{"formula": "stannite HgCu2GeTe4", "case": "temperature: 900, bands: hse06", "xc": "Boltzmann transport at a constant relaxation time (r2SCAN's bands fitted to HSE06's, with spin-orbit coupling)", "undoped Seebeck coefficient at 900 K [uV/K]": -106}
{"formula": "1T-SnSe2", "sg": "No. 164", "case": "temperature: 900, bands: hse06", "xc": "Boltzmann transport at a constant relaxation time (r2SCAN's bands fitted to HSE06's, with spin-orbit coupling)", "undoped Seebeck coefficient at 900 K [uV/K]": -304}
{"formula": "rhombohedral MoTe2", "sg": "No. 160", "case": "temperature: 900, bands: hse06", "xc": "Boltzmann transport at a constant relaxation time (r2SCAN's bands fitted to HSE06's, with spin-orbit coupling)", "undoped Seebeck coefficient at 900 K [uV/K]": -272}
{"formula": "trigonal Mg5CaSb4", "sg": "No. 164", "case": "temperature: 900, bands: hse06", "xc": "Boltzmann transport at a constant relaxation time (r2SCAN's bands fitted to HSE06's, with spin-orbit coupling)", "undoped Seebeck coefficient at 900 K [uV/K]": -127}